{"compound": "triclinic CsScGeBr3Cl3", "space_group": "P1", "method": "HSE06", "computed bandgap [eV]": 4.1}
{"compound": "tetragonal Ti5Ru3", "space_group": "P4/mmm", "method": "SCAN+rVV10", "computed bandgap [eV]": 0.0}
{"compound": "rhombohedral Ta4Re", "space_group": "R-3m", "method": "HSE06", "computed bandgap [eV]": 0.0}
{"compound": "trigonal Ba3Al3Ge2SbO14", "space_group": "P321", "method": "HSE06", "computed bandgap [eV]": 5.5}
{"compound": "rhombohedral Zn5S2Se2Te", "space_group": "R3m", "system": "-1.5% (10-10) biaxial strain", "method": "HSE06", "computed bandgap [eV]": 1.2}
{"compound": "monoclinic As4SeS3Br4", "space_group": "Cm", "method": "HSE06+D3", "computed bandgap [eV]": 2.1}
{"compound": "tetragonal Ti3Pt2Au", "space_group": "P4/mmm", "system": "lattice parameters set to Sc3Pt2Au values", "method": "revTPSS", "computed bandgap [eV]": 0.0}
{"compound": "hexagonal Ti3Co", "space_group": "P63/mmc", "system": "lattice parameters set to Ti3Ga values", "measured": "unstrained Ti3Co (phase not stated): band gap = 0 eV (a metal, no gap)", "method": "PBEsol", "computed bandgap [eV]": 0.0}